When MgO3Zr (space group Cm) (-2.4% isotropic strain within the (001) plane) is calculated with GLLB-SC (remark: doubtful), the electron effective mass m* is 1.67 mₑ. We ran GLLB-SC on galena (PbS) (space group Fm-3m) (+2.4% [001] uniaxial strain, lateral dimensions fixed) and found that its electron effective mass m* is 0.20 mₑ. Measurements on PbS (Fm-3m) find an electron mass of 0.16 m_e (300 K, n-type, 1-17e17 cm-3, apparent Faraday mass assuming spherical energy surfaces, Faraday rotation). We ran WC on BaF8Sr3 (space group R-3m) (+1% isotropic strain within the (0001) plane) and found that its electron effective mass m* is 0.49 mₑ. When BiGaIn2Se6 (space group R3) is calculated with BLYP, the electron effective mass m* is 0.25 mₑ. We ran GFN1-xTB (tight binding) on a two-dimensional structure of MoSe2 (+1.5% in-plane biaxial strain) and found that its electron effective mass m* is 0.57 mₑ. We ran PBE+D3(BJ) on H4O3Sr (space group Pmc2_1) (biaxially strained by +1.6% in the (100) plane, cell otherwise fixed) and found that its electron effective mass m* is 0.48 mₑ. When Cd7Se8Zn (space group P3m1) is calculated with PW91, the electron effective mass m* is 0.07 mₑ. When GaInO4Zn (space group R3m) (ε_[0001] = -2.4%, uniaxial) is calculated with DFT-PBEsol (remark: doubtful: the differences between the cells may be largely numerical noise or rounding), the electron effective mass m* is 0.19 mₑ. When unstrained GaInO4Zn (amorphous) is measured, the electron mass is 0.34 m_e. When SnSiO4 (space group P21/c) (+2.4% biaxial strain in the (001) plane) is calculated with DFT-PBEsol, the electron effective mass m* is 0.27 mₑ. We ran GLLB-SC on CdO6Si2Zn (space group R3) (+1.5% isotropic strain within the (0001) plane) and found that its electron effective mass m* is 0.36 mₑ. We ran DFT-PBE on AsAuP2Se7 (space group C2) and found that its electron effective mass m* is 0.40 mₑ. We ran DFT-PBEsol on InO3Sc (space group R32) and found that its electron effective mass m* is 0.34 mₑ. We ran GFN1-xTB (tight binding) on S7SeW4 (space group P3m1) (at a pressure of 2 GPa) (remark: doubtful) and found that its electron effective mass m* is 0.95 mₑ. When a sheet of ZrNBr (-1% biaxial strain in its plane) is calculated with DFT-PBEsol, the electron effective mass m* is 0.57 mₑ. When cubic perovskite HfO3Pb is calculated with DFT-PBE, the electron effective mass m* is 0.28 mₑ. When Al2O6SrTi (space group R32) is calculated with DFT-PBE, the electron effective mass m* is 1.33 mₑ.